## PtCu6 in R-3, neutral O interstitial, 28-atom cell, Cu-rich
HSE06 results
remark: doubtful: it includes the strain energy of another functional's geometry
formation enthalpy: 0.52 eV

## Al2As5Ga5Sb2 in Cm, neutral Sb vacancy (V_Sb) (next to 4 Ga), 42-atom cell, μi = μi(pure element)
HSE06 results
remark: doubtful: it includes the strain energy of another functional's geometry
formation enthalpy: 2.74 eV

## HfTiNbSi6 in Cm, neutral Si vacancy (next to 4 Hf, 4 Si and 1 Ti), 36-atom cell, from the pure elements
r2SCAN-L results
remark: doubtful: it includes the strain energy of another functional's geometry
formation enthalpy: 1.31 eV

## intermetallic CaIrNi in C2/m, neutral Ni antisite on the Ir site (Ni_Ir), 36-atom cell, μi = μi(pure element)
r2SCAN+rVV10 results
remark: doubtful: it includes the strain energy of another functional's geometry
formation enthalpy: 0.72 eV

## zinc gallium oxide ZnGa5O8 in I-4m2, neutral Ga vacancy (V_Ga) (4-fold site), 28-atom cell, μi = μi(pure element)
SOGGA results
remark: doubtful: it includes the strain energy of another functional's geometry
formation enthalpy: 1.76 eV

## intermetallic BaPt2Ga2 in P4/nmm, neutral Ga vacancy (V_Ga) (5-fold site), 30-atom cell, μi = μi(pure element)
PET-MAD-S 1.6 (machine-learned potential) results
formation enthalpy: 1.76 eV

## calcium niobium platinum germanide Ca2NbPt3Ge4 in P-4m2, neutral interstitial H atom (H_i), 30-atom cell, μi = μi(pure element)
MACE-MPA-0 (machine-learned potential) results
formation enthalpy: -0.07 eV

## calcium antimonide CaSb in P-62m, neutral Ca vacancy (V_Ca) (site 2 of 2), 36-atom cell, Sb-rich growth conditions
LDA results
remark: doubtful: it includes the strain energy of another functional's geometry
formation enthalpy: 1.90 eV

## potassium sodium indium iodide K2NaInI4 in P2/m, neutral K vacancy (V_K) (site 1 of 2), 32-atom cell, μi = μi(pure element)
LDA results
remark: doubtful: it includes the strain energy of another functional's geometry
formation enthalpy: 3.33 eV

## KBiSe2 in R3m, neutral Se vacancy (site 2 of 2), 28-atom cell, from the pure elements
PBEsol results
formation enthalpy: 2.07 eV

## mercury zinc selenide HgZnSe2 in P1, neutral Zn antisite on the Hg site (Zn_Hg) (site 1 of 2), 32-atom cell, μi = μi(pure element)
MS2 results
remark: doubtful: it includes the strain energy of another functional's geometry
formation enthalpy: -0.85 eV

## Cl3RhTe6 in R-3c, neutral Te vacancy (V_Te), 40-atom cell, μi = μi(pure element)
r2SCAN+rVV10 results
formation enthalpy: 1.28 eV

## C6Si5Sn in P-4m2, neutral Sn vacancy (V_Sn), 48-atom cell, μi = μi(pure element)
MS0 results
remark: doubtful: it includes the strain energy of another functional's geometry
formation enthalpy: 3.96 eV

## intermetallic Mg3Pd12Al in P4/mmm, neutral Pd vacancy (V_Pd) (site 2 of 5), 32-atom cell, μi = μi(pure element)
r2SCAN-L results
remark: doubtful: it includes the strain energy of another functional's geometry
formation enthalpy: 0.80 eV

## intermetallic HfZrIr4Zn2 in P4/mmm, neutral Zr vacancy (V_Zr), 32-atom cell, μi = μi(pure element)
PBEsol results
formation enthalpy: 5.06 eV

## intermetallic Ta2V3W in R-3m, neutral interstitial O atom (O_i), 24-atom cell, μi = μi(pure element)
r2SCAN results
formation enthalpy: -2.20 eV